Computed values

rhombohedral GeC4 (space group R3m, No. 160)
functional: GGA-PBE
volume: 8.2 Å³ per atom

trigonal ordered HgSe0.5Te0.5 (space group P3m1, No. 156), uniaxial strain ε = +1.2% along [11-20]
functional: GGA-PBEsol
energy relative to the unstrained cell: 0.442 meV/atom
uniaxial stress, positive in tension: 0.377 GPa

orthorhombic VW3 (space group Cmmm, No. 65), +1.6% biaxial strain parallel to (010)
functional: r²SCAN+SOC
volume: 15.5 Å³ per atom

monoclinic WRe3S3Se5 (space group Pm, No. 6)
functional: vdW-DF
energy of formation: -0.37 eV per atom

trigonal ordered CdS0.75Se0.25 (space group P3m1, No. 156)
functional: GGA-PBEsol
calculated smallest direct gap: 0.689 eV

orthorhombic BiSeCl (space group Pnma, No. 62), P = 6 GPa
functional: optB88-vdW
calculated smallest direct gap: 1.481 eV

rhombohedral TiCr3Se6 (space group R3, No. 146)
functional: rev-vdW-DF2+U
remark: doubtful
calculated band gap: 0.00 eV

orthorhombic ordered Zn0.5Hg0.5Se0.5Te0.5 (space group Pmm2, No. 25), -0.5% biaxial strain parallel to (100)
functional: SevenNet-0 (machine-learned potential)
remark: without LO-TO splitting
top optical phonon: 159 cm⁻¹